DFT results

reaction Pt(CH3)3(Cp)* → Pt(CH3)2(Cp)* + CH3* on Si-terminated PtSi(011) (axes b < a < c) precovered with 5.7 Cl per nm², A = 1.58 nm²; RPBE//rev-vdW-DF2 (remark: the surface itself rearranges); energy of the transition state relative to the gas-phase reactant 1.92 eV